DFT results

According to HSE06 on r2SCAN geometries, an In atom (bonded to 5 O at 2.02 to 2.19 Å) in a-In-Zn-O (cation ratio In:Zn = 2:1) (pristine, quenched model 6) (remark: such values missed their lab check, which had only other elements; a learned potential made the glass; the sign means little, as η is near 1) has a quadrupole coupling C_Q of ¹¹⁵In of 198 MHz.

According to rev-vdW-DF2, the transition state for S penetration into the Rh(110) surface (1.6 S atoms per nm², between the lowest-energy surface and subsurface (depth ≤ 2.15 Å) sites) (remark: the saddle leads to a state with a displaced host atom) has a Bader charge of S of -0.15 e.

According to harmonic transition-state theory on optB88-vdW//rev-vdW-DF2, the dissociation of adsorbed CH3C(CH3)NCHCH into adsorbed CH3CCH3 and CHCHN on the Al-terminated NiAl(100) surface (remark: the same calculation in rev-vdW-DF2 missed its lab check on barriers) has a log10 of the forward rate constant in s⁻¹ (200 °C) of 6.1, a log10 of the forward rate constant in s⁻¹ (300 °C) of 7.3, a log10 of the forward rate constant in s⁻¹ (400 °C) of 8.2 and a log10 of the backward rate constant in s⁻¹ (300 °C, per site at unit coverages) of -0.4.

At the r2SCAN+rVV10 level, a substrate-free (01-11) slab of 6 cation planes cut from hexagonal La2O3 (space group P-3m1) (each face with 3 O swapped for 2 N, 1 times, per 55 Å² cell, 2 × 1 lateral supercell, indexing cell 3.9 × 3.9 × 6.1 Å) (remark: not checked against measurements) shows a surface stress along the cell's 7.86 Å edge (positive if tensile) of 2.05 N/m, a surface stress perpendicular to the cell's 7.86 Å edge (positive if tensile) of -0.31 N/m and a magnitude of the shear surface stress along the cell's 7.86 Å edge of 0.14 N/m.

At the hybrid DFT (HSE06) level, O_i near the a-Al2O3/a-InGa3Zn2O8 interface (on the a-InGa3Zn2O8 side, 6.9 Å from interface 2, bonds: 2 O at charge +2, 1 Ga and 2 In at charge -2) (remark: one site in one model) shows a net spin moment (charge state 0) of 0.00 μB, a length of the O atom's shortest bond, to O (charge state 0) of 1.437 Å and an intrinsic atomic orbital (IAO) charge of the O atom (charge state 0) of -0.42 e.

According to DFT (r2SCAN), interstitial oxygen in amorphous indium zinc oxide (In:Zn = 1:3) (charge -1, with O bonded to Zn at 1.92 Å, Zn at 1.98 Å, Zn at 2.15 Å, Zn at 2.48 Å) (remark: a learned potential made the glass; a lower form of another sort isn't counted) has a Bader charge of that O of -1.08 e.

At the hybrid DFT (HSE06) level, H interstitial in amorphous In-Ga-Zn-O (In:Ga:Zn = 3:2:1) (structure 8, 174 atoms per cell, E_F = E_C, μ = ½E(H2)) (remark: a learned potential made the glass; not checked against measurements; includes a lasting rearrangement of the glass) shows a formation energy at the most stable site (charge -1, as a hydroxyl beside two trapped electrons) of 0.04 eV.

According to HSE06-D3(BJ)//r2SCAN+rVV10, the reaction H2Se(g) → SeH* + H* (dissociative adsorption; SeH goes to the Ge adatom and H to the Ge rest atom) at an adatom and the nearest rest atom (bare Ge and bare Ge) on clean (111) surface of germanium in its 2×2 adatom reconstruction (1.66 nm² slab cell) (remark: r2SCAN+rVV10 missed its lab check on barriers) has an activation barrier (from the adsorbed state) of 0.11 eV, a transition-state energy (relative to the separated reactants) of -0.35 eV, a reverse barrier of 1.12 eV and an overall barrier (largest rise from any state to a later one) of 0.11 eV.

According to harmonic transition-state theory on optB88-vdW//rev-vdW-DF2, the reaction Hf(NH2)CpCl* → Hf(HCl)Cp(NH)* on Hf/N-terminated HfN(100) (remark: the same calculation in rev-vdW-DF2 missed its lab check on barriers; the path's real top is probably higher; probably too high; only an estimate, as no saddle converged) has a log10 of the forward rate constant in s⁻¹ (200 °C) of -18.8, a log10 of the forward rate constant in s⁻¹ (300 °C) of -13.1 and a log10 of the forward rate constant in s⁻¹ (400 °C) of -9.1.

According to DFT (r2SCAN), an extra Ca atom in amorphous TiO2 (charge +2, mean over cells) (remark: a learned potential made the glass) has a Bader charge of Ca (at the start of migration) of 1.63 e, a net spin moment (at the start of migration) of 0.0 μB, a distance from Ca to its nearest atom (at the start of migration) of 2.22 Å and a strain energy of the glass (at the start of migration) of 1.49 eV.

At the LAK on r2SCAN geometries level, a Zn atom (bonded to 5 O; to 4 O without the defect; 2.70 Å from the defect) at an O vacancy (charge +2; the missing O was bonded to 2 In and 2 Zn; nearest metals Zn at 2.2 Å, Zn at 2.7 Å, In at 2.8 Å, In at 3.0 Å and Zn at 3.1 Å) in a-In-Zn-O (cation ratio In:Zn = 1:2) (remark: such values missed their lab check; a learned potential made the glass; the sign means little, as η is near 1) shows a quadrupole coupling C_Q of ⁶⁷Zn of -22.4 MHz.

At the PBE0-D3(BJ)//ωB97X-D3(BJ) level, the product complex for the gas-phase abstraction reaction WOF4 + SiH3 → WOF3 + SiH3F (spin multiplicity 2) (remark: not checked against measurements; strong spin-orbit coupling is left out) shows an enthalpy at 298 K relative to the separated reactants of -125.1 kJ/mol.